First-principles data

compound	space group	case	method	calculated band gap [eV]	lab value
indium monotelluride	-	isolated sheet	HSE06@PBE	1.92	-
Ca3Pb3Nb4S16	C2/m	-	HSE06@PBE	2.32	-
GaB$_3$N$_3$P	P3m1, trigonal	-	HSE06@PBE	1.02	-
6H-silicon carbide	P6$_3$mc, hexagonal	initial symmetry P63mc, configuration 2	GFN1-xTB (tight binding)	2.27	band gap = 3.0 eV (6H, 298 K)
magnesium iodide	R-3m, rhombohedral	-1.5% (0001) biaxial strain	LDA	3.01	-
BaSnP2O8	C2/m	+1.6% uniaxial strain along [001]	HSE06@PBE	5.84	unstrained BaSnP2O8 (C2/m): optical gap = 3.65 eV (UV absorption edge, UV-Vis absorption)
Cd$_3$BeS$_3$Se	R3m, rhombohedral	[1-100]–[11-20] shear strain: +4.5%	HSE06@PBE	2.31	-
Na$_2$TaNbO$_6$	R-3, rhombohedral	[0001] axis strained uniaxially by -3%	HSE06@PBE	4.08	-